Calculated properties

With r2SCAN, we obtain for praseodymium scandate [#62] (at 600 K) a median MFP of heat-carrying phonons of 33 nm, a median v_g (heat carriers) of 3.3 km s⁻¹ and a median relaxation time τ of the heat carriers of 8.4 ps.

With HSE06 + SOC, we obtain for holes in SrAg2SnSe4 [#23] a highest power factor normalised by the relaxation time at 300 K of 2.8 ×10¹⁰ W/(m K² s), a highest power factor normalised by the relaxation time at 600 K of 7.8 ×10¹⁰ W/(m K² s) and a highest power factor normalised by the relaxation time at 900 K of 14 ×10¹⁰ W/(m K² s).

Calculations on Nb2PdS6 [#12] with r²SCAN + SOC (remark: The undoped crystal's own electrons and holes change the coefficient by 10 μV/K or more up to 10²⁰ per cm³ at 300 K, up to 10²⁰ at 600 K and up to 10²¹ at 900 K, and the second set's often at heavier doping and lower temperature too. Those values, of which some even have their sign reversed, hang on the overlap, and on giving electrons and holes the same relaxation time. r2SCAN can close a real gap. HSE06 gives these bands a gap of 0.01 eV) yield an intrinsic Seebeck coefficient at 300 K with DOS scattering of 10 μV/K, an intrinsic Seebeck coefficient at 600 K with DOS scattering of 28 μV/K and an intrinsic Seebeck coefficient at 900 K with DOS scattering of 29 μV/K.

Calculations on NaLi2Sb [#225] with r2SCAN yield an rms atomic displacement of sodium per Cartesian direction at 298 K of 0.152 Å, an rms atomic displacement of lithium per Cartesian direction at 298 K of 0.145 Å and an rms atomic displacement of antimony per Cartesian direction at 298 K of 0.099 Å.

Calculations on CsTi2Cl7 [#13] with r²SCAN+U+rVV10 yield a r.m.s. amplitude of vibration of chlorine parallel to the a axis at 298 K of 0.146 Å, a r.m.s. amplitude of vibration of chlorine parallel to the b axis at 298 K of 0.131 Å and an rms thermal displacement of Cl atoms parallel to c at 298 K of 0.139 Å.

With r²SCAN + SOC, we obtain for SrPt4P6 [#15] (remark: The undoped crystal's own electrons and holes change the coefficient by 10 μV/K or more up to 10¹⁸ per cm³ at 600 K and up to 10¹⁹ at 900 K, and the second set's often at heavier doping and lower temperature too. Those values, of which some even have their sign reversed, hang on the gap, and on giving electrons and holes the same relaxation time. r2SCAN usually makes a gap too narrow. HSE06 gives these bands a gap of 0.84 eV) an intrinsic Seebeck coefficient along the least conductive principal axis at 300 K of 81 μV/K, an intrinsic Seebeck coefficient along the least conductive principal axis at 600 K of 30 μV/K and an intrinsic Seebeck coefficient along the least conductive principal axis at 900 K of -10 μV/K.

Calculations on NiGeF6 [#163] (at 600 K) with r²SCAN+U yield a lattice contribution to the thermal conductivity of 4.3 W/(m K), a phonon thermal conductivity of the isotopically pure crystal of 4.3 W/(m K), a lattice thermal conductivity of a polycrystal with 100 nm grains of 3.5 W/(m K), a lattice thermal diffusivity of 1.2 mm²/s, a C_V of 3.50 MJ/(m³ K) and a heat-capacity-weighted anharmonic phonon linewidth as a percentage of frequency of 4.1.

With HSE06 + SOC, we obtain for beta-KBiSe2 an undoped conductivity σ divided by scattering time τ at 900 K of 0.016 ×10¹⁸ per Ω m s.

Calculations on γ-sodium ferrite with r²SCAN+U and HSE06 (remark: signs depend on the cell's orientation) yield a piezoelectric tensor component e14 of 0.02 C/m2.

With r²SCAN+rVV10 and r²SCAN, we obtain for ordered W0.5Mo0.5Se2 [#187] a maximum longitudinal piezoelectric stress coefficient of 0.09 C/m2, a maximum d_33 over all directions of 0.6 pC/N, a largest shear piezoelectric modulus d of 1.2 pC/N, a magnitude of the hydrostatic piezoelectric coefficient d_h of 0.0 pC/N, a largest longitudinal open-circuit electric field per unit uniaxial stress of 4.3 mV m/N and a highest thickness coupling coefficient k_t² of 0.0 %.

Calculations on SrMg2F6 [P-31m] (at 300 K) with r2SCAN yield a wavenumber below which vibrational modes carry 50% of the heat current of 68 cm-1 and a wavenumber below which vibrational modes carry 90% of the heat current of 209 cm-1.

Calculations on CsTmCoS3 [#63] (at 600 K) with r²SCAN+rVV10 yield a phonon thermal conductivity along the a axis of 2.1 W/(m K), a b-axis lattice thermal conductivity of 0.50 W/(m K) and a κ_L along c of 1.2 W/(m K).